First-principles data

[PBEsol+DMFT] FeNi12Pt3 (No. 123), at 8 GPa: maximum PM-phase persistent d-shell moment = 2.515 μ_B, maximum instantaneous local moment of a d shell = 2.738 μ_B
[PBEsol+DMFT] AuCr2Ni (No. 123) (remark: doubtful: the run may have ended in a false, metastable or unconverged electronic or spin state): maximum PM-phase persistent d-shell moment = 2.892 μ_B, maximum instantaneous local moment of a d shell = 3.338 μ_B
[PBEsol+DMFT] Mn4NiGa5 (P4/mmm): maximum PM-phase persistent d-shell moment = 2.814 μ_B, maximum instantaneous local moment of a d shell = 3.154 μ_B
[PBEsol+DMFT] CrV5W2 (No. 139), at 6 GPa: maximum PM-phase persistent d-shell moment = 0.323 μ_B, maximum instantaneous local moment of a d shell = 2.003 μ_B, mass enhancement m*/m = 1.225
[PBEsol+DMFT] Cr3Fe (Cmcm), -2.4% biaxial strain in the (001) plane: maximum PM-phase persistent d-shell moment = 1.099 μ_B, maximum instantaneous local moment of a d shell = 2.013 μ_B, mass enhancement m*/m = 2.089
[PBEsol+DMFT] NbS3SeSn (No. 156): maximum PM-phase persistent d-shell moment = 0.211 μ_B, maximum instantaneous local moment of a d shell = 1.699 μ_B, mass enhancement m*/m = 1.164
[PBEsol+DMFT] FeMn5Pd2 (No. 139), at 1.5 GPa: maximum PM-phase persistent d-shell moment = 2.262 μ_B, maximum instantaneous local moment of a d shell = 2.896 μ_B
[PBEsol+DMFT] MnO6Pb2W (No. 12): maximum PM-phase persistent d-shell moment = 4.798 μ_B, maximum instantaneous local moment of a d shell = 4.819 μ_B